## TiCu4ZnGa2 [P4/mmm, no. 123]
r2SCAN meta-GGA results
absorption of a small sphere in water (400 to 700 nm): 13 μm²/μm³
absorption of a small sphere in water (700 to 1350 nm): 4.4 μm²/μm³

## Li3Pt2P [I4_1/amd, no. 141]
r2SCAN meta-GGA results
unscreened plasma energy of free electrons: 3.89 eV
least unscreened plasma energy over polarisations: 3.13 eV
lowest plasmon: 14.58 eV
sunlight absorbed by an opaque piece: 44 %
daylight through a 10 nm film: 23 %
width of hyperbolic range: 0.00 eV

## ScTiSnN [P63mc]
r2SCAN meta-GGA results
quadrupole coupling size (N): 0.122 MHz
highest NQR line (N): 0.092 MHz

## Hf4AlGe [P4/mcc, no. 124]
r2SCAN meta-GGA results
absorption of a small sphere in water (400 to 700 nm): 15 μm²/μm³
absorption of a small sphere in water (700 to 1350 nm): 6.3 μm²/μm³

## AuGa2 [Fm-3m]
r2SCAN meta-GGA results
wavelength (dip in reflectance): 610 nm
reflectance (dip in reflectance): 55 %

## NaPbLaBr6 [P-31c]
r2SCAN+rVV10 results
volume: 34.4 Å³ per atom

## Er(IO3)3 [P2_1/c, no. 14]
r2SCAN meta-GGA results
electron mass (at 3° from the normal to the bc plane): 1.9 m_e
electron mass (along b): 2.5 m_e
electron mass (at 3° from c): 3.1 m_e

## GaCrV3Se8 [R3m, no. 160]
r2SCAN meta-GGA results
electron mass (in the ab plane): 0.43 m_e
electron mass (along c): 0.39 m_e